At the optB88-vdW//r²SCAN+rVV10 level, bis(cyclopentadienyl)ruthenium adsorbed on (2×1) oxygen-covered W(110) surface (½ ML in threefold sites) (1.13 nm² cell) (remark: not checked against measurements) shows a ΔE_ads for the molecularly adsorbed state (negative = stable) of -0.76 eV.
According to r²SCAN+rVV10, Mo(CO)6 adsorbed on a full inhibitor layer of methanesulfonic acid (bound by MeSO3H → CH3SO3* + ½ H2; 5.6 per nm²), less one molecule per cell, on bare TiN(100) (1.78 nm² cell) (remark: not checked against measurements) has a ΔE_ads for the molecularly adsorbed state (negative = stable) of -0.85 eV.
According to rev-vdW-DF2//r²SCAN+rVV10, hydridodimethylaluminium adsorbed on a full inhibitor layer of (dimethylamino)trimethylsilane (bound by SiMe3(NMe2) + H* → SiC3H9* + C2H7N; 0.7 per nm²) on SiOCH, modeled as methylated amorphous SiO2 with 2.8 Si-CH3 and 1.4 OH per nm² (1.45 nm² cell) (remark: not checked against measurements; one patch of a glass that a learned potential made; the slab may have a lower form) has a ΔE_ads for the molecularly adsorbed state (negative = stable) of -0.77 eV.
At the HSE06-D3(BJ)//r²SCAN+rVV10 level, tetrakis(ethylmethylamido)hafnium adsorbed on hydroxylated monoclinic HfO2(-111), with 2.3 terminal OH and 2.3 bridging OH per nm² (1.31 nm² cell) (remark: not checked against measurements) shows a ΔE_ads for the molecularly adsorbed state (negative = stable) of -2.63 eV.